First-principles data

r2SCAN-D4/SMD//B3LYP-D4 run on HF2⁻-induced Si–Si cleavage of Si(SiH3)F2-SiH3 in water (cluster model for Si), explicit solvation by 6 further H2O, 1 mol dm⁻³ etchant, by an associative mechanism (remark: this method missed its lab check; no saddle was found, so a constrained structure stands in for it) finished: Gibbs free energy of the Si–Si-cleavage TS3 relative to the free reactants at 25 °C = 47.2 kJ/mol
ωB97M-V/C-PCM//B3LYP-D4 run on Si–N bond cleavage by aqueous OH⁻ in the silicon nitride cluster model Si(NH2)2(OH)-NHSiH3, explicit solvation by 6 further H2O, 1 mol dm⁻³ etchant, by an associative mechanism (remark: this method missed its lab check; in ωB97M-V/SMD it lies below a neighboring minimum, so is no barrier from that side) finished: free energy of the H-transfer transition state TS3 relative to the isolated reactants at 25 °C = 11.6 kJ/mol
PBE0-D3(BJ)/SMD//B3LYP-D4 run on hydrolysis of Si(OSiH3)F2–OSiH3 (a cluster mimicking SiO2) at the Si–O bond promoted by H3PO4(aq), explicit solvation by 3 further H2O, 1 mol dm⁻³ etchant, by an associative mechanism (remark: this method missed its lab check) finished: free energy of the H-transfer transition state TS3 relative to the isolated reactants at 25 °C = 42.8 kJ/mol, relative free energy ΔG of the adduct INT3 at 25 °C with the separated reactants as reference = 44.1 kJ/mol
ωB97M-V/SMD//B3LYP-D4 run on the aqueous cleavage of the Si-N bond of Si(SiH3)2(NH2)-NHSiH3 (a cluster model of silicon-rich nitride) by HF with H3O⁺, 3 further explicit waters, etchant at 1 mol/L, its parts already together, associative path (remark: this method missed its lab check; no saddle was found, so a constrained structure stands in for it) finished: Gibbs free energy of TS3 (Si-N bond cleavage) relative to the separated reactants at 25 °C = -38.0 kJ/mol
r2SCAN-D4/SMD//B3LYP-D4 run on breaking of the Al-N bond in a cluster model of AlN, Al(OH)F(H2O)-NHAl(OH)2(H2O), on reaction with HF2⁻ in the aqueous phase, 3 additional explicit water molecules, 1 M etchant, pathway in which the metal first binds the incoming group (remark: this method missed its lab check; no saddle was found, so a constrained structure stands in for it; includes the metal's uptake of water; the metal may hold too few waters; forms with a further bridge, which can be much lower, were left out) finished: Gibbs free energy of TS3 (Al-N bond cleavage) relative to the separated reactants at 25 °C = -35.8 kJ/mol
r2SCAN-D4/SMD//B3LYP-D4 run on the aqueous cleavage of the Ge-S bond of Ge(OH)3-SGeH3 (a cluster model of sulfur-passivated germanium) by HF, 3 further explicit waters, etchant at 1 mol/L, associative path (remark: this method missed its lab check; no saddle was found, so a constrained structure stands in for it) finished: Gibbs free energy of TS3 (Ge-S bond cleavage) relative to the separated reactants at 25 °C = 56.0 kJ/mol
r2SCAN-D4/SMD//B3LYP-D4 run on the aqueous cleavage of the Si-N bond of Si(NH2)2(OH)-NHSiH3 (a cluster model of silicon nitride) by HF2⁻, 4 further explicit waters, etchant at 1 mol/L, associative path (remark: this method missed its lab check; in ωB97M-V/SMD it lies below a neighboring minimum, so is no barrier from that side) finished: free energy of the H-transfer transition state TS3 relative to the isolated reactants at 25 °C = 14.2 kJ/mol, ΔG‡ of TS4 (Si–N bond scission) measured from the separated reactants at 25 °C = 2.0 kJ/mol
DLPNO-CCSD(T)/CBS//B3LYP-D4 plus ωB97M-V/SMD solvation run on HBr-induced splitting of In(OH)2(H2O)-PH2 (InP model cluster) at its In–P bond under aqueous conditions, extra explicit H2O: 3, etchant: 1 mol/L, preassociated, pathway: metal binds incoming ligand first (remark: this method missed its lab check; in ωB97M-V/SMD it lies below a neighboring minimum, so is no barrier from that side; includes the metal's uptake of water; the metal may hold too few waters) finished: Gibbs free energy of TS3 (In-P bond cleavage) relative to the separated reactants at 25 °C = -36.0 kJ/mol
ωB97M-V/C-PCM//B3LYP-D4 run on the aqueous cleavage of the Si-N bond of SiF2-NH in the ring SiF2NH(SiH2NH)3 (a cluster model of silicon nitride) by HF2⁻, 3 further explicit waters, etchant at 1 mol/L, associative path (remark: this method missed its lab check) finished: ΔG‡ for Si-O bond formation via TS3 measured from the separated reactants at 25 °C = 32.3 kJ/mol, free energy of the adduct INT4 relative to the isolated reactants at 25 °C = 12.5 kJ/mol, ΔG(TS4) vs. separated reactants (Si-N breaks, H transfer, 25 °C) = 21.8 kJ/mol, ΔG of the product complex vs. separated reactants (25 °C) = -59.5 kJ/mol
ωB97M-V/C-PCM//B3LYP-D4 run on the aqueous cleavage of the Zr-O bond of ZrF3-OSi(OH)3 (a cluster model of a silicate of Zr) by HF2⁻, 3 further explicit waters, etchant at 1 mol/L, a path on which the metal first binds the new group (remark: this method missed its lab check; in ωB97M-V/SMD it lies below a neighboring minimum, so is no barrier from that side; includes the metal's uptake of water; the metal may hold too few waters; forms with a further bridge, which can be much lower, were left out) finished: free energy of the H-transfer transition state TS3 relative to the isolated reactants at 25 °C = -163.9 kJ/mol
r2SCAN-D4/SMD//B3LYP-D4 run on reaction of the F⁻ anion with the silicon nitride model compound Si(NH2)2(OH)-NHSiH3 to break the Si–N bond under aqueous conditions, explicit solvation by 2 further H2O, 1 mol dm⁻³ etchant, by an associative mechanism (remark: this method missed its lab check; in ωB97M-V/SMD it lies below a neighboring minimum, so is no barrier from that side) finished: G(TS3, Si-N breaking + H transfer) − G(separated reactants) at 25 °C = 50.6 kJ/mol
ωB97M-V/C-PCM//B3LYP-D4 run on Ge–Si bond oxidation in Ge(SiH3)(OH)2-SiH3 (SiGe cluster model) by aqueous H2O2, stepwise oxidation mechanism, 6 additional explicit waters, etchant concentration 1 mol/L (remark: this method missed its lab check; no saddle was found, so a constrained structure stands in for it) finished: Gibbs free energy of TS3 (Ge-Si bond cleavage) relative to the separated reactants at 25 °C = 45.1 kJ/mol
ωB97M-V/SMD//B3LYP-D4 run on aqueous-phase scission of the Si-O linkage by HF in the Si(CH3)(OH)2-OSiH3 cluster representing a low-κ SiCOH dielectric, explicit solvation by 2 further H2O, 1 mol dm⁻³ etchant, by an associative mechanism (remark: this method missed its lab check; in ωB97M-V/SMD it lies below a neighboring minimum, so is no barrier from that side) finished: Gibbs free energy of TS3 (Si-O bond cleavage) relative to the separated reactants at 25 °C = 43.8 kJ/mol
LC-ωPBE-D3(BJ)/SMD//B3LYP-D4 run on the aqueous cleavage of the Si-O bond of Si(OSiH3)2(OH)-OH (a cluster model of SiO2) by HF2⁻ with NH4⁺, 3 further explicit waters, etchant at 1 mol/L, its parts already together, associative path (remark: this method missed its lab check) finished: Gibbs free energy of TS3 (Si-O bond cleavage) relative to the separated reactants at 25 °C = 40.8 kJ/mol, ΔG of the product complex vs. separated reactants (25 °C) = 13.3 kJ/mol
ωB97M-V/C-PCM//B3LYP-D4 run on Hf-O cleavage reaction in the wet etch of Hf silicate by aqueous HF2⁻ (model cluster HfF3-OSi(OH)3), 3 additional explicit water molecules, 1 M etchant, pathway in which the metal first binds the incoming group (remark: this method missed its lab check; in ωB97M-V/SMD it lies below a neighboring minimum, so is no barrier from that side; includes the metal's uptake of water; the metal may hold too few waters; forms with a further bridge, which can be much lower, were left out) finished: free energy of the H-transfer transition state TS3 relative to the isolated reactants at 25 °C = -184.8 kJ/mol
PBE0-D3(BJ)/SMD//B3LYP-D4 run on OH⁻-induced Si–Si cleavage of SiF3-SiH(SiH3)2 in water (cluster model for Si), explicit solvation by 3 further H2O, 1 mol dm⁻³ etchant, by an associative mechanism (remark: this method missed its lab check; in ωB97M-V/SMD it lies below a neighboring minimum, so is no barrier from that side) finished: free energy of the H-transfer transition state TS3 relative to the isolated reactants at 25 °C = -34.1 kJ/mol, TS4 Gibbs energy ΔG referenced to the separate reactants at 25 °C (transfer of hydrogen) = -26.3 kJ/mol